{"compound": "WMoSSe3", "space_group": "Pmm2", "system": "neutral Mo-on-Se antisite (site 2 of 3), 48-atom cell, from the pure elements", "method": "r2SCAN+rVV10", "energy of formation [eV]": 4.77}
{"compound": "Hf3TiS5Se3", "system": "neutral Hf vacancy (site 2 of 3) in a sheet, 36-atom cell, from the pure elements", "method": "DFT (r2SCAN)", "remark": "doubtful", "energy of formation [eV]": 7.71}
{"compound": "Ru7Hf4Ge6", "space_group": "Im-3m", "system": "neutral ruthenium-on-hafnium antisite (Ru_{Hf}), 34-atom supercell, elemental reference states", "method": "DFT (r2SCAN)", "energy of formation [eV]": 3.98}
{"compound": "Zn2SSe", "space_group": "Cm", "system": "neutral Se interstitial, 24-atom cell, from the pure elements", "method": "MACE-MPA-0 (machine-learned potential)", "energy of formation [eV]": 2.36}
{"compound": "GaY6As2Se3", "space_group": "C2/m", "system": "neutral gallium-on-selenium antisite (Ga_{Se}) (site 1 of 2), 36-atom supercell, elemental reference states", "method": "r2SCAN+SOC", "remark": "doubtful: it includes the strain energy of another functional's geometry", "energy of formation [eV]": 3.32}
{"compound": "TaHf2ScC4", "space_group": "P2/m", "system": "neutral vacant hafnium site (Va_{Hf}) (site 1 of 2), 32-atom supercell, elemental reference states", "method": "AM05", "remark": "doubtful: it includes the strain energy of another functional's geometry", "energy of formation [eV]": 9.27}
{"compound": "In2GaP2As", "space_group": "Pm", "system": "neutral P vacancy (site 4 of 4), 24-atom cell, from the pure elements", "method": "SevenNet-l3i5 (machine-learned potential)", "energy of formation [eV]": 2.25}
{"compound": "wurtz-stannite AgCd2GaSe4", "space_group": "Pmn21", "system": "neutral Se vacancy (site 2 of 3), 32-atom cell, from the pure elements", "method": "DFT (LDA)", "remark": "doubtful: it includes the strain energy of another functional's geometry", "energy of formation [eV]": 3.08}
{"compound": "GaCoV2", "space_group": "P4/mmm", "system": "neutral cobalt-on-gallium antisite (Co_{Ga}), 32-atom supercell, elemental reference states", "method": "DFT (PBEsol)", "energy of formation [eV]": 0.28}
{"compound": "Ga6Zr10C", "space_group": "P-31m", "system": "neutral vacant zirconium site (Va_{Zr}) (site 1 of 3), 34-atom supercell, elemental reference states", "method": "r2SCAN+SOC", "remark": "doubtful: it includes the strain energy of another functional's geometry", "energy of formation [eV]": 3.02}
{"compound": "MoNbSi", "space_group": "Pnma", "system": "neutral vacant molybdenum site (Va_{Mo}), 24-atom supercell, elemental reference states", "method": "hybrid DFT (HSE06)", "remark": "doubtful: it includes the strain energy of another functional's geometry", "energy of formation [eV]": 1.56}
{"compound": "Zn2CdMg3Se6", "space_group": "Cm", "system": "neutral vacant magnesium site (Va_{Mg}) (site 1 of 3), 36-atom supercell, elemental reference states", "method": "DFT (r2SCAN)", "energy of formation [eV]": 5.46}
{"compound": "Fe14GaGe", "space_group": "Cmmm", "system": "neutral Fe vacancy (site 2 of 6), 32-atom cell, from the pure elements", "method": "DFT (r2SCAN)", "energy of formation [eV]": 2.11}
{"compound": "VMo2WTe8", "space_group": "Pmm2", "system": "neutral vanadium-on-tellurium antisite (site 2 of 4), 24-atom supercell, elemental reference states", "method": "vdW-DF-cx", "remark": "doubtful: it includes the strain energy of another functional's geometry", "energy of formation [eV]": 3.42}
{"compound": "GaMnMoC", "space_group": "P63mc", "system": "neutral molybdenum-on-gallium antisite (Mo_{Ga}), 32-atom supercell, elemental reference states", "method": "PET-OMat-S (machine-learned potential)", "energy of formation [eV]": 1.33}
{"compound": "Cu5Pt6As", "space_group": "Immm", "system": "neutral platinum-on-copper antisite (Pt_{Cu}) (site 1 of 3), 36-atom supercell, elemental reference states", "method": "DFT (LDA)", "remark": "doubtful: it includes the strain energy of another functional's geometry", "energy of formation [eV]": 0.02}